First-principles data

tetragonal rutile SnO2, substitutional Cl on the O site (Cl_O), charge state +1 by DFT-HSE06 (remark: its small supercell probably lowers the symmetry) → shortest Cl–Sn distance among the neighbors of Cl and of its initial site 2.35 Å, length of each of the 2nd through 3rd shortest Cl–Sn contacts, counting neighbors of Cl and of its unrelaxed position 2.39 Å, shortest Cl–O distance among the neighbors of Cl and of its initial site 2.73 Å